Simulation summary

crystal	space group	theory	remark	result
tetragonal La5Co2Pt intermetallic	No. 140	r²SCAN	-	E_f -0.28 eV per atom
monoclinic CrTlP2S7	No. 5	r2SCAN shifted to the HSE06 gap	-	lowest photon energy with direct absorption coefficient α_dir ≥ 1 μm⁻¹ 2.96 eV; calculated optical absorption onset relative to Eg 0.09 eV; lowest photon energy with direct absorption coefficient α_dir ≥ 10 μm⁻¹ 3.25 eV; direct-transition absorption coefficient α(589 nm) 0.00 per μm; limiting efficiency of a 0.5-micrometre-thick solar cell based on the direct absorption spectrum 4.9 %
TaNbVO6	P-31c	r2SCAN+U	-	abs(CQ) for Nb 12.6 MHz; highest nuclear quadrupole resonance frequency of niobium 2.11 MHz; principal component of the electric field gradient at the vanadium site 0.122 ×10²¹ V/m²; V-site field-gradient asymmetry parameter 0.60; abs(CQ) for V 0.153 MHz; highest nuclear quadrupole resonance frequency of vanadium 0.032 MHz
rhombohedral Ba2Cu2Ga intermetallic	No. 166	r2SCAN+rVV10	-	small-sphere absorption in water over the 400–700 nm range 32 μm²/μm³; small-sphere absorption in water over the 700–1350 nm range 8.0 μm²/μm³
trigonal potassium magnesium neptunium chloride KMgNpCl6	No. 163	r2SCAN+U	-	size of the spin moment per neptunium atom with spin-orbit interaction included 3.58 Bohr magnetons; net spin magnetic moment including spin–orbit interaction 3.88 μB per formula unit
tetragonal PdPtCu2 intermetallic	No. 123	r²SCAN	-	partial DOS of Pd 4d states at EF per eV and Pd atom 0.56; partial DOS of Pt 5d states at EF per eV and Pt atom 0.85; partial DOS of Cu 3d states at EF per eV and Cu atom 0.38
tetragonal Mo2YSi2C	No. 123	r²SCAN	-	partial DOS of Y 4d states at EF per eV and Y atom 0.33; partial DOS of Mo 4d states at EF per eV and Mo atom 0.86; partial DOS of Si 3p states at EF per eV and Si atom 0.19; partial DOS of C 2p states at EF per eV and C atom 0.19
orthorhombic lutetium cobalt iridium boride LuCoIr2B2	No. 65	r²SCAN	-	ρλ along the worst axis 38.1 ×10⁻¹⁶ Ω m²
YCuMo2O8	P1	r²SCAN	-	yttrium 4d occupation number per atom 1.0; occupied Y 4d band center relative to the valence band maximum -5.13 eV; copper 3d occupation number per atom 9.6; occupied Cu 3d band center relative to the valence band maximum -0.98 eV; molybdenum 4d occupation number per atom 3.4; occupied Mo 4d band center relative to the valence band maximum -6.15 eV
K2Ni(CO3)2	R-3m	r2SCAN+U	-	VB1–VB2 splitting in the spin channel of the VBM 0.15 eV
Tl5LaS4	C2/m	r2SCAN+rVV10	-	average electron effective mass 0.37 m0
orthorhombic barium tin nitride Ba2SnN2	No. 64	r²SCAN	-	real part of the dielectric constant at a wavelength of 633 nm 8.6; dielectric loss factor ε″ at 633 nm wavelength 3.2
Ba3Sr3Sb4As2	P-62m	r2SCAN+rVV10	-	energy separation between the two highest valence bands 0.00 eV
hexagonal Mg2Hf3Pt3 intermetallic	No. 193	r²SCAN	-	small-sphere absorption in water over the 400–700 nm range 18 μm²/μm³; small-sphere absorption in water over the 700–1350 nm range 4.2 μm²/μm³
CaNiTi2O6	C2/c	r2SCAN+U shifted to the HSE06 gap	-	lowest photon energy with direct absorption coefficient α_dir ≥ 1 μm⁻¹ 4.46 eV; calculated optical absorption onset relative to Eg 0.13 eV; lowest photon energy with direct absorption coefficient α_dir ≥ 10 μm⁻¹ 5.16 eV; direct-transition absorption coefficient α(589 nm) 0.00 per μm; limiting efficiency of a 0.5-micrometre-thick solar cell based on the direct absorption spectrum 0.0 %
monoclinic lanthanum palladium nitride La4Pd2N	No. 12	r²SCAN	-	principal component of the electric field gradient at the nitrogen site -0.37 ×10²¹ V/m²; N-site field-gradient asymmetry parameter 0.03; abs(CQ) for N 0.183 MHz; highest nuclear quadrupole resonance frequency of nitrogen 0.139 MHz
orthorhombic Y2Ag5Al5 intermetallic	No. 47	r²SCAN	-	imaginary part of the interband dielectric function at 0.5 eV 41; imaginary part of the interband dielectric function at 0.75 eV 20; imaginary part of the interband dielectric function at 1 eV 15; imaginary part of the interband dielectric function at 1.25 eV 15; imaginary part of the interband dielectric function at 1.5 eV 16; imaginary part of the interband dielectric function at 2 eV 21
monoclinic Pd3PtBi4 intermetallic	No. 8	r²SCAN	-	small-sphere absorption in water over the 400–700 nm range 13 μm²/μm³; small-sphere absorption in water over the 700–1350 nm range 3.9 μm²/μm³
orthorhombic tantalum niobium tin arsenide Ta2Nb10Sn3As	No. 47	r²SCAN	metallic, and in good metals electrons carry most of the heat	ratio of bulk to shear moduli (K/G) 3.23; speed of longitudinal sound waves 5.05 km/s; vt 2.36 km/s; Debye sound velocity vD 2.66 km/s; Debye temperature θD 301 K; minimum lattice thermal conductivity 0.79 W/m-K
ScCo4Al3	P4/mmm	r²SCAN	-	shear modulus 114 GPa; elastic modulus 271 GPa; negative ratio of transverse to axial strain 0.18; ρ_calc 6.08 g/cm3; inverse volume compressibility 143 GPa; universal anisotropy index (5G_V/GR + KV/KR − 6) 0.05
orthorhombic tungsten molybdenum cobalt boride W2MoCoB3	No. 63	r²SCAN	-	real part of the dielectric constant at a wavelength of 633 nm 0.85; dielectric loss factor ε″ at 633 nm wavelength 29
orthorhombic Rb2Cr2O9As2	No. 62	r2SCAN+U shifted to the HSE06 gap	-	refractive index n along [100] at λ = 589 nm 1.79; n (E ∥ b, λ = 589 nm) 1.79; refractive index for 589 nm light polarised parallel to the c-axis 1.76
Cu3Co9O16	R3m	r2SCAN+U	-	E_f -1.15 eV per atom
monoclinic C14H11Br2N	No. 4	HSE06	-	calculated minimum direct energy gap 3.55 eV; calculated Eg (with SOC) 3.53 eV
orthorhombic yttrium gallium germanide Y12Ga9Ge11	No. 38	r²SCAN	-	mean Bader effective charge QB of Y 1.58 e; mean Bader effective charge QB of Ga -0.72 e; mean Bader effective charge QB of Ge -1.13 e
cubic MgAgZnAl intermetallic	No. 216	r²SCAN	-	imaginary part of the interband dielectric function at 0.5 eV 44; imaginary part of the interband dielectric function at 0.75 eV 43; imaginary part of the interband dielectric function at 1 eV 49; imaginary part of the interband dielectric function at 1.25 eV 54; imaginary part of the interband dielectric function at 1.5 eV 60; imaginary part of the interband dielectric function at 2 eV 25
rhombohedral cesium calcium zinc fluoride Cs2CaZn3F12	No. 166	r²SCAN	-	μ_0M_s 0.080 T; electron spin polarisation at εF -100 %
rhombohedral copper oxide Cu2O3	No. 167	r²SCAN	-	basal-plane hole effective mass 1.6 m0; c-axis hole effective mass 2.9 m0
Ba3Ni2Sn7	Cmmm	r²SCAN	-	width of the energy range where the principal components of Re ε differ in sign 0.00 eV; mean imaginary dielectric constant ε₂ due to interband transitions at wavelengths of 800 to 2500 nm 32
SrPd8Cu4	I4/mmm	r²SCAN	-	real part of the dielectric constant at a wavelength of 633 nm -3.2; dielectric loss factor ε″ at 633 nm wavelength 19
tetragonal Pd14ZnAl intermetallic	No. 123	r²SCAN	-	density of states at the Fermi level 1.12 per eV per atom
monoclinic lithium lead cerium selenide Li2Pb3CeSe6	No. 12	r2SCAN+rVV10	-	mean atomic volume 26.0 Å³/atom